First-principles data

| Formula | Space group | Case | Functional | Result |
|---|---|---|---|---|
| ZrScSe | - | (101) slab, slab thickness of about 10 Å, indexed in the ordered cell, Sc atoms nearest the surface replaced with Y | PBEsol | density of states within about 0.2 eV of the Fermi level 0.928 states/eV per atom |
| (111)-oriented SnRh₃ surface | Pm3̄m | 9.0 Å thick film | r2SCAN | density of states within about 0.2 eV of the Fermi level 0.961 states/eV per atom |
| (110)-oriented Pd₂B surface | Pnnm | 13.8 Å thick film | MGGAC | density of states within about 0.2 eV of the Fermi level 0.281 states/eV per atom |
| Sc3PTe | P21/m | - | HSE06 | density of states within about 0.2 eV of the Fermi level 0.573 states/eV per atom |
| IrMo | P4/mmm | - | r2SCAN | density of states within about 0.2 eV of the Fermi level 0.472 states/eV per atom; mean Fermi velocity 7.738 10⁵ m/s |
| AlFe₂ | P3̄m1 | - | r2SCAN | density of states within about 0.2 eV of the Fermi level 0.363 states/eV per atom; mean Fermi velocity 6.024 10⁵ m/s; spin polarisation near the Fermi level -12.83 %; largest spin moment on one atom 2.562 μB; orbital moment of the most magnetic element 0.033 μB |
| YGa3 | Pm-3m | (111) surface, 12.2 Å film | LDA | density of states within about 0.2 eV of the Fermi level 0.360 states/eV per atom |
| (101̄1)-oriented V₇Ta₆ surface | R3̄m | 8.5 Å thick film | r2SCAN | density of states within about 0.2 eV of the Fermi level 1.145 states/eV per atom |